Formula	Space group	Theory	Result
LiInGe2P4	I-4, #82	r²SCAN+rVV10	density ρ 3.82 g/cc; E_hull (compound itself excluded from the hull) 2 meV per atom; crystal binding energy relative to isolated atoms 3.59 eV atom⁻¹
Li7N2F	Cmmm, #65	DFT-r2SCAN	density ρ 1.54 g/cc; crystal binding energy relative to isolated atoms 2.98 eV atom⁻¹
FeNbO4 (ferric niobate)	C2/m, #12	r²SCAN+rVV10	density ρ 4.65 g/cc; E_hull (compound itself excluded from the hull) 18 meV per atom; crystal binding energy relative to isolated atoms 6.27 eV atom⁻¹
CaRe2O7	Cmc21, #36	DFT-r2SCAN	density ρ 7.03 g/cc; E_hull (compound itself excluded from the hull) 109 meV per atom; crystal binding energy relative to isolated atoms 5.74 eV atom⁻¹
Y3Si2O8Cl	Pnma	DFT-r2SCAN	density ρ 4.29 g/cc; E_hull (compound itself excluded from the hull) -17 meV per atom; crystal binding energy relative to isolated atoms 6.77 eV atom⁻¹
CsF3 (caesium trifluoride)	R-3m, #166	r²SCAN+rVV10	density ρ 4.26 g/cc; E_hull (compound itself excluded from the hull) -37 meV per atom; crystal binding energy relative to isolated atoms 2.50 eV atom⁻¹
PtAs2O6	P-31m, #162	DFT-r2SCAN	density ρ 7.57 g/cc; E_hull (compound itself excluded from the hull) 114 meV per atom; crystal binding energy relative to isolated atoms 4.10 eV atom⁻¹
ordered Ga0.5Al1.5O3	P2, #3	DFT-PBE	density ρ 4.51 g/cc; E_hull (compound itself excluded from the hull) 18 meV per atom; crystal binding energy relative to isolated atoms 5.84 eV atom⁻¹